Calculated properties

crystal & space group & case & functional & e²qQ for Os [mm/s] & osmium electric field gradient (V$_{zz}$) [×10²¹ V/m²] & EFG asymmetry (Os) \\
\hline
LiCa3OsO6 & R-3c & 189Os Mössbauer spectrum & DFT (r2SCAN) & -0.84 & -1.18 & 0.00 \\
NaBa3Os2O9 & P63/mmc & 189Os Mössbauer spectrum & DFT (r2SCAN) & -3.83 & -5.38 & 0.00 \\